Computed values

HSE gives the (10-10) surface of MgYPd (P-62m) (19.2 Å film) a density of states within about 0.2 eV of the Fermi level of 0.693 states/eV per atom.
HISS predicts that Nb-site As (As<sub>Nb</sub>) (7-fold site) in Nb<sub>5</sub>Te<sub>4</sub> (I4/m) (1-in-15 replacement) (remark: doubtful: the cells may differ in a second way, such as a distortion that only some of them made, so their differences needn't come from the stated change) has a density of states within about 0.4 eV of the Fermi level of 0.324 states/eV per atom.
MACE-MPA-0 (machine-learned potential) gives Ta<sub>2</sub>ZnO<sub>6</sub> (Imm2) (remark: without LO-TO splitting) a highest zone-center phonon of 890 cm-1.
GGA-PBEsol predicts that Al substituting for Fe in Fe2Pd5 (P-1) (1 in 8) has a substitution energy of -2.11 eV.
HSE gives a (100) slab of AgMo<sub>5</sub> (C2/m) (7.7 Å thin film) (remark: doubtful: it includes the strain energy of another functional's geometry) a surface energy of 2.73 J/m2.
MS0 gives a (100) slab of AlCuCa (I4/mmm) (8.6 Å thin film) a calculated band gap of 0.00 eV.
r²SCAN gives In-site Cd (Cd<sub>In</sub>) (next to 1 P and 3 Sb) in Ga<sub>3</sub>In<sub>3</sub>PSb<sub>5</sub> (Cm) (1-in-9 replacement) a lattice constant a of 14.60 Å, a lattice constant b of 4.363 Å, a lattice constant c of 12.55 Å, a mean distance from the doped site to its 4 nearest neighbours of 2.742 Å and a change in volume per atom of -0.321 %.
In the lab, undoped ZnTe (F-43m) shows a band gap of 2.26 eV (bulk). DD-RSH-CAM gives Zn-site Zr (Zr<sub>Zn</sub>) in ZnTe (F-43m) (1-in-16 replacement) a calculated widest gap near the Fermi level of 1.357 eV, a calculated gap between filled and empty levels of 1.104 eV, a net spin moment of the cell of 2 μB and a largest spin moment on one atom of 1.117 μB.